First-principles data

crystal	symmetry	case	functional	remark	result
La₆As₂Te₃Se	C2/m	-	r²SCAN+rVV10	99% if the elements aren't told apart	largest {hkl} Wulff area fraction 65 %
dolomite-type SrSn(BO₃)₂	-	(101̄4)-oriented surface	r²SCAN+rVV10	about 0.9 eV more on a face of like energy	depth of the valence band maximum below the vacuum level in semilocal DFT 7.03 eV; E_vac − E_CBM (semilocal DFT) 2.37 eV
Ba5Bi2Te2	R3	neutral Te vacancy, Te-rich	r²SCAN+rVV10	-	energy of formation 4.6 eV
Rh3As2Se4	Pbca	-	DFT-r2SCAN	-	mass density 7.94 g/cm³; formation energy ΔEcp relative to the most competing phases 32 meV per atom; atomization energy per atom 4.16 eV/atom; N(EF) 0.52 per eV per atom